hydrogen-terminated Si(001)-2×1 surface, reaction H* + H* → H2(g) (recombinative desorption; both atoms leave one Si atom) with both atoms from the first of two neighbouring top atoms that aren't dimerised (SiH-H and SiH-H), 2.36 nm² cell / ωB97M-V//r2SCAN+rVV10 with a CCSD(T) cluster correction (remark: r2SCAN+rVV10 missed its lab check on barriers) / activation energy barrier (Ea) 2.12 eV / energy barrier of the reverse surface reaction, from adsorbed products 0.00 eV